Computed values

compound  space group  method  remark  total energy with respect to the P4mm configuration with 17% unlike-atom pairs [meV/atom]
Ti2Nb2WRu3  I4mm  MS-PBEl  doubtful: it includes the strain energy of another functional's geometry  -19.18